Simulation summary

1. MoCr$_{8}$ in I4/mmm, (101) surface plane, film thickness 10.8 Å: DFT (LDA) (remark: doubtful: it includes the strain energy of another functional's geometry) γ$_{surf}$ 3.89 J m⁻²
2. Y$_{7}$Pt$_{2}$Se$_{2}$ in Imm2, (010) surface plane, film thickness 22.6 Å: HSE12 (remark: doubtful: it includes the strain energy of another functional's geometry) γ$_{surf}$ 1.50 J m⁻²
3. Ta$_{2}$Co$_{6}$B in Fm$\bar{3}$m, (111) surface plane, film thickness 12.7 Å: DFT-r2SCAN (remark: doubtful) γ$_{surf}$ 2.60 J m⁻²
4. PbTe$_{2}$ in Pnnm, (001) surface plane, film thickness 9.5 Å: rev-vdW-DF2 γ$_{surf}$ 0.29 J m⁻²
5. ordered In$_{0.5}$Al$_{0.5}$Te in R3m, (11$\bar{2}$0) surface plane, film thickness 8.1 Å: BEEF-vdW (remark: doubtful: it includes the strain energy of another functional's geometry) γ$_{surf}$ 0.00 J m⁻²
6. Pt$_{3}$Ag$_{2}$ in I4/mmm, (110) surface plane, film thickness 5.9 Å: DFT-r2SCAN γ$_{surf}$ 1.63 J m⁻²
7. tetragonal cerium dicarbide in I4/mmm, (110) surface plane, film thickness 7.9 Å: DFT-HSE06 (remark: doubtful: it includes the strain energy of another functional's geometry) γ$_{surf}$ 0.76 J m⁻²
8. Mo4Cr3 in I4/mmm, (100) surface, 7.5 Å film: DFT (LDA) (remark: doubtful: it includes the strain energy of another functional's geometry) γ$_{surf}$ 3.60 J m⁻²